formula & system & theory & remark & result \\
\hline
La2Si2O7 with an amorphous structure & one N2 molecule, at one cell's lowest site, centred 2.59 Å from the nearest atom of the undisturbed glass, closest contact N to O 2.62 Å, at rest & r2SCAN+rVV10 & a learned potential made the glass; a lower site may be missing & Bader charge of the molecule -0.06 e; bond length in the molecule 1.113 Å; largest displacement of an atom of the glass 0.18 Å; strain energy of the glass 0.11 eV \\
gaseous Er(C14H26NO2)3 (C14H26NO2 has SMILES COCCN=C(C=C([O-])C(C)(C)C)C(C)(C)C) & from the crystal with space group P21/c, 4 formula units per primitive cell & rev-vdW-DF2 & - & dipole moment 3.02 D; mean Er-O bond length 2.291 Å; mean Er-N bond length 2.426 Å \\